Simulation summary

4H-CSi, phosphorus atom occupying a carbon lattice site complexed with a titanium atom occupying a silicon lattice site, 4H phase, defect charge 0, point group Cs but approximately C3v by r2SCAN meta-GGA -> mean P–Si distance (defect P to 3 Si neighbours) 2.148 Å, net spin magnetic moment 1 μB